PBEsol run on MgO in Fm-3m finished: highest phonon frequency at q = 0 for the cell used in the calculation = 535.2 cm-1
PBEsol run on AlB3As4 in P-43m finished: highest phonon frequency at q = 0 for the cell used in the calculation = 635.1 cm-1, mixing energy relative to AlAs and BAs in the F4̄3m structure = 213.7 meV atom⁻¹